At the r²SCAN+rVV10 level, the reaction B-N + HBr → B-Br + H-N of one molecule with one B-N bond in non-crystalline SiBCN with 8 atom % H (represented by Si28B24N54C8H10) (at one 1.43 Å bond picked as typical, with the attacked B bonded to 2 N and 1 C, and the leaving N to 2 B and 1 Si at angles of 107° and 120° to the bond) (remark: the glass is a bond-switching model; this glass's gap and easiest reactions may be those of defects) shows a zero-point correction to the energy of the molecule beside the bond before it reacts (relative to the free gas and the empty glass) of 0.04 eV. At the r²SCAN+rVV10 level, the reaction Ga-O + NH3 → Ga-NH2 + H-O of one molecule with one Ga-O bond in amorphous InGaZnO4 (at one 1.84 Å bond picked as typical, with the attacked Ga bonded to 4 O, and the leaving O to 2 Ga and 1 Zn at angles of 118° and 122° to the bond) (remark: a learned potential made the glass; other bonds change too) shows a zero-point correction to the energy of the molecule beside the bond before it reacts (relative to the free gas and the empty glass) of 0.16 eV.